DFT results

| Formula | Space group | Theory | Inverse range of the screening [Å⁻¹] |
|---|---|---|---|
| pyrite-type MgO$_{2}$ | - | a fit to the RPA's screening (on r2SCAN's bands) | 1.50 |
| Al$_{5}$CuSe$_{8}$ | F$\bar{4}$3m | a fit to the RPA's screening (on r2SCAN's bands) | 1.24 |
| O$_{12}$Rb$_{2}$Te$_{3}$Ti | R$\bar{3}$m | a fit to the RPA's screening (on r2SCAN's bands) | 1.34 |
| In3Al8BP12 | P1 | a fit to the RPA's screening (on r2SCAN's bands) | 1.22 |